Simulation summary

| Crystal | Space group | Case | Functional | Remark | Result | experimental value |
|---|---|---|---|---|---|---|
| tetragonal MgHg4Te5(100) surface | I-4m2 | film thickness 6.9 Å | PBEsol | - | specific surface energy 0.2 J/m^2 | - |
| monoclinic NaGaSiGeO6 | C2 | - | HSE06@PBE | - | calculated energy gap 5.4 eV | - |
| orthorhombic TaPtSi2 | Pmn2_1 | - | PBE | doubtful: it includes the strain energy of another functional's geometry | ΔEf -0.4 eV/atom | - |
| rhombohedral ScLaBiFeO6 | R3 | - | PBE | not the ground state | total magnetic moment per atom 0.5 μ_B/atom | - |
| trigonal PtCuAl3 | P3m1 | neutral platinum interstitial, 30-site supercell | PBE | - | electronic DOS in a window of about ±0.4 eV centered on the Fermi energy 0.224 states/eV per atom | - |
| ε-Ag3Sn | - | - | PBEsol | - | electronic DOS in a window of about ±0.4 eV centered on the Fermi energy 0.260 states/eV per atom | - |
| MoAsBr | - | Se substituting for Br in a sheet, 1 in 12 | LDA | doubtful | work function Φ 5.9 eV | - |
| monoclinic HfSSe | Cm | - | PBE+D3(BJ) | - | length of lattice vector a 18.98 angstrom; unit cell dimension b 3.658 angstrom; c 5.962 angstrom; density ρ 6.968 g cm⁻³; average nearest-neighbor distance 2.574 angstrom; interaxial angle β in the conventional cell 90.18 deg | - |
| cubic PdSe2(100) surface | Pa-3 | film thickness 6.2 Å | PBEsol | - | electronic DOS in a window of about ±0.2 eV centered on the Fermi energy 0.264 states/eV per atom | - |
| Sb4Se3Te3 | - | phosphorus at the tellurium position (site 3 of 3) in a sheet, substitution level 1/6 | LDA | doubtful | energy of substitution 1.2 eV | - |
| tetragonal SrCaHfRuO6 | I-4 | - | PBEsol | - | electronic DOS in a window of about ±0.4 eV centered on the Fermi energy 0.299 states/eV per atom; spin polarization ratio near the Fermi energy -68.20 %; largest atomic spin magnetic moment 1.058 μ_B | - |
| β-HfNI | - | - | PBE0@PBE | - | calculated widest gap in the density of states around EF 2.607 eV; calculated gap between the highest occupied and lowest unoccupied levels 2.607 eV | - |
| hexagonal HfZrN2(11-20) surface | P-6m2 | film thickness 7.9 Å | MACE-MPA-0 (machine-learned potential) | - | specific surface energy 2.2 J/m^2 | - |
| hexagonal WMo3Se8 | P-6m2 | - | r2SCAN+D3(BJ) | - | calculated widest gap in the density of states around EF 0.972 eV; calculated gap between the highest occupied and lowest unoccupied levels 0.972 eV | - |
| Bi3SbTe6 | - | sheet | optB86b-vdW | - | calculated widest gap in the density of states around EF 0.822 eV; calculated gap between the highest occupied and lowest unoccupied levels 0.822 eV | - |
| rucklidgeite (PbBi2Te4) | R-3m | neutral lead-site vacancy, supercell size: 28 atoms, reference: pure elements | PET-OMAD-S (machine-learned potential) | doubtful: it includes the strain energy of another functional's geometry | defect formation energy 1.6 eV | - |
| FeNi | Pm-3m | - | PBEsol | - | electronic DOS in a window of about ±0.4 eV centered on the Fermi energy 1.503 states/eV per atom; spin polarization ratio near the Fermi energy -77.78 %; largest atomic spin magnetic moment 2.691 μ_B | Fe0.5Ni0.5 (alloy, Fm-3m): ordered moment = 2.6 μB (for Fe, neutron diffraction and magnetometry) |
| monoclinic NbSiC2 | Pm | tantalum at the niobium position (site 1 of 5), with 10% tantalum | PBEsol | doubtful: the cell isn't fully relaxed | electronic DOS in a window of about ±0.4 eV centered on the Fermi energy 0.316 states/eV per atom | - |
| Ga3AsSb2 | P3m1 | - | LAK | doubtful | electronic DOS in a window of about ±0.4 eV centered on the Fermi energy 0.021 states/eV per atom | - |
| trigonal Al3P2As(11-20) surface | P3m1 | film thickness 5.9 Å | HSE06@PBE | - | calculated energy gap 1.0 eV | - |
| ThCr2Si2-type YIr2Si2 | - | neutral nitrogen in an interstitial position, 25-site supercell | r²SCAN | - | electronic DOS in a window of about ±0.4 eV centered on the Fermi energy 0.251 states/eV per atom | - |
| SrBiS2F | - | isolated sheet | PBEsol | - | electron affinity χ 4.4 eV | - |
| orthorhombic MgSiN2 | Pna21 | (100) surface, 7.9 Å film | PBE+D3 | - | IP 4.9 eV | - |
| tetragonal InBN2 | P-4m2 | - | PBE | - | Γ-point frequency of the computational cell's topmost phonon branch 865.3 cm⁻¹ | - |